DFT results

| crystal | space group | system | method | result |
|---|---|---|---|---|
| copper zinc germanium selenide | No. 82 | (100) in-plane biaxial strain of -4.5% | r2SCAN | energy relative to the unstrained cell 24.96 meV/atom; mean in-plane stress, positive in tension -4.215 GPa |
| CoLi6MnN4 | No. 23 | (001) in-plane biaxial strain of +0.75% | PET-OMat-S (machine-learned potential) | energy relative to the unstrained cell 0.785 meV/atom; mean in-plane stress, positive in tension 1.857 GPa |
| ordered AlP0.25As0.75 | No. 160 | (0001) in-plane biaxial strain of +3% | LDA | energy relative to the unstrained cell 20.50 meV/atom; mean in-plane stress, positive in tension 4.764 GPa |
| GePd4Pt2Si2 | No. 38 | uniaxial [001] strain of -1.6% | SevenNet-l3i5 (machine-learned potential) | energy relative to the unstrained cell 0.895 meV/atom; uniaxial stress, positive in tension -1.196 GPa |